First-principles data

[vdW-DF2] AlMe2Cl adsorbed on bare cubic TaN(100), distorted, molecularly adsorbed at 0.65 per nm² (remark: the thin slab distorts; the surface is metastable, as it has a lower form): shortest bond from adsorbate Cl to surface Ta = 2.65 Å